Simulation summary

compound, symmetry, case, method, result
WNi4Ir, #216, recoil-free γ-ray resonance absorption by iridium-193, r2SCAN, Ir IS vs. Ir metal 0.13 mm/s; QS(Ir) 0.00 mm/s
Ti3RuIr2, #123, recoil-free γ-ray resonance absorption by iridium-193, r2SCAN, Ir IS vs. Ir metal 1.20 mm/s
CaIr4As12, #204, recoil-free γ-ray resonance absorption by iridium-193, r2SCAN, Ir IS vs. Ir metal -0.26 mm/s
FeRhIr, #156, recoil-free γ-ray resonance absorption by iridium-193, r2SCAN, Ir IS vs. Ir metal 0.52 mm/s
BiSnIrO6, #163, recoil-free γ-ray resonance absorption by iridium-193, r2SCAN, Ir IS vs. Ir metal -0.18 mm/s
ZrVIr, #74, recoil-free γ-ray resonance absorption by iridium-193, r2SCAN, Ir IS vs. Ir metal 1.77 mm/s
IrSiTe, #14, recoil-free γ-ray resonance absorption by iridium-193, r2SCAN, Ir IS vs. Ir metal -0.07 mm/s
Ti5IrPd4, #123, recoil-free γ-ray resonance absorption by iridium-193, r2SCAN, Ir IS vs. Ir metal 1.48 mm/s
VMoIr2, #123, recoil-free γ-ray resonance absorption by iridium-193, r2SCAN, Ir IS vs. Ir metal 1.20 mm/s
Ti3IrS8, #166, recoil-free γ-ray resonance absorption by iridium-193, r2SCAN+rVV10, Ir IS vs. Ir metal -0.89 mm/s
Ca3Ir2Ga4, #12, recoil-free γ-ray resonance absorption by iridium-193, r2SCAN, Ir IS vs. Ir metal 0.44 mm/s
FeIrCuGa, #216, recoil-free γ-ray resonance absorption by iridium-193, r2SCAN, Ir IS vs. Ir metal 0.32 mm/s; QS(Ir) 0.00 mm/s
Na2IrO3, C2/m, 193Ir Mössbauer spectrum, r2SCAN, Ir IS vs. Ir metal -1.04 mm/s
YMg4Ir, #51, recoil-free γ-ray resonance absorption by iridium-193, r2SCAN, Ir IS vs. Ir metal 1.44 mm/s
Ba2IrInN, P4/mmm, 193Ir Mössbauer spectrum, r2SCAN+rVV10, Ir IS vs. Ir metal 1.67 mm/s
V2RuIr, #11, recoil-free γ-ray resonance absorption by iridium-193, r2SCAN, Ir IS vs. Ir metal 1.38 mm/s